DFT results

| crystal | symmetry | system | theory | electron effective mass [m_e] |
|---|---|---|---|---|
| ScZnInO4 | R3m | +3% shear strain between [0001] and [1-100] | PBE | 0.26 |